Simulation summary

compound  symmetry  method  ΔE_mix vs. R3̄m SbSeCl and R3̄m SbSeI [meV atom⁻¹]
monoclinic Sb₂Se₂ICl  C2/m  DFT-LDA  0.229